{"compound": "tetragonal Ba2PtSe (barium platinum selenide)", "space_group": "P4/mmm", "method": "r2SCAN", "lowest Γ-point phonon frequency excluding acoustic modes (imaginary reported as negative) [cm-1]": 42.75, "mean κ_lat (T = 300 K) [W/(m·K)]": 3.691, "κ_L (⊥ c, 300 K) [W/(m·K)]": 3.919, "lattice thermal conductivity κ_L along c at 300 K [W/(m·K)]": 3.234, "average lattice thermal conductivity of the isotopically pure crystal at 300 K [W/(m·K)]": 3.739}
{"compound": "tetragonal Hf-Ag-Ni-Al compound Hf2AgNi3Al2", "space_group": "P-4m2", "method": "PBEsol", "lowest Γ-point phonon frequency excluding acoustic modes (imaginary reported as negative) [cm-1]": 41.02}
{"compound": "tetragonal Hf-Ni compound HfNi", "space_group": "P4/nmm", "method": "SOGGA", "lowest Γ-point phonon frequency excluding acoustic modes (imaginary reported as negative) [cm-1]": 104.0}
{"compound": "trigonal TaRu4CN4", "space_group": "P3m1", "method": "PBEsol", "lowest Γ-point phonon frequency excluding acoustic modes (imaginary reported as negative) [cm-1]": -136.1}
{"compound": "KGaSn", "space_group": "P63/mmc", "method": "r2SCAN", "remark": "doubtful", "lowest Γ-point phonon frequency excluding acoustic modes (imaginary reported as negative) [cm-1]": 37.64}
{"compound": "cubic Co-Zn-Sn compound Co2ZnSn", "space_group": "Fm-3m", "system": "biaxial ε_∥ = +0.8%, (110) plane", "method": "r2SCAN", "lowest Γ-point phonon frequency excluding acoustic modes (imaginary reported as negative) [cm-1]": 172.4}
{"compound": "rhombohedral ordered Mg0.4Zn0.6S0.8Te0.2", "space_group": "R3m", "system": "(0001) biaxial strain, ε_∥ = +1.5%, ε_⊥ = 0", "method": "r2SCAN", "lowest Γ-point phonon frequency excluding acoustic modes (imaginary reported as negative) [cm-1]": 32.87}
{"compound": "L12 TaCo3", "space_group": "Pm-3m", "system": "biaxial ε_∥ = +2.4%, (111) plane", "method": "HSE06", "lowest Γ-point phonon frequency excluding acoustic modes (imaginary reported as negative) [cm-1]": 160.4}
{"compound": "tetragonal Na2MgSnSe4 (sodium magnesium tin selenide)", "space_group": "I-4", "method": "r2SCAN", "lowest Γ-point phonon frequency excluding acoustic modes (imaginary reported as negative) [cm-1]": 55.88, "one-third of the trace of the high-frequency dielectric tensor": 4.453, "directionally averaged long-wavelength refractive index": 2.110, "refractive index difference n_e − n_o": 0.022}
{"compound": "rhombohedral CaIn4Sb2 (calcium indium antimonide)", "space_group": "R-3m", "method": "PBEsol", "lowest Γ-point phonon frequency excluding acoustic modes (imaginary reported as negative) [cm-1]": 28.78}
{"compound": "monoclinic ordered Mg0.2Hg0.8S0.2Se0.2Te0.6", "space_group": "Cm", "method": "PET-MAD-S 1.6+D3(BJ) (machine-learned potential)", "lowest Γ-point phonon frequency excluding acoustic modes (imaginary reported as negative) [cm-1]": 13.10}
{"compound": "orthorhombic BaPdPt2O6 (barium palladium platinum oxide)", "space_group": "Cmmm", "method": "MACE-MPA-0 (machine-learned potential)", "lowest Γ-point phonon frequency excluding acoustic modes (imaginary reported as negative) [cm-1]": 71.74}